Calculated properties

cleavage of adsorbed CH3CH(CH3)OH to adsorbed CH3CH(CH2)OH plus adsorbed H on Mo(110) precovered to 1.1 PhMe per nm², lateral cell area: 1.75 nm²
functional: harmonic transition-state theory on RPBE//rev-vdW-DF2
remark: may be too fast, as any rise to the separated fragments isn't counted
log10 of the forward rate constant in s⁻¹ (200 °C): 2.8
log10 of the forward rate constant in s⁻¹ (300 °C): 4.5
log10 of the forward rate constant in s⁻¹ (400 °C): 5.7

ordered Mg0.25Zn0.75Se (space group P-43m), iridium substitutional on zinc, alloy with an ordered atomic arrangement
functional: r2SCAN meta-GGA
Bader charge of the Ir atom (defect charge +2): 0.32 e
Bader charge of the Ir atom (defect charge +1): 0.30 e
Bader charge of the Ir atom (defect charge 0): 0.26 e
Bader charge of the Ir atom (defect charge -1): -0.01 e